First-principles data

LaScCu4Si4 (P4/mmm), non-spin-polarized | r2SCAN meta-GGA | density: 5.78 g/cm³ | cohesive energy: 4.76 eV/atom | states at Fermi level: 0.24 per eV per atom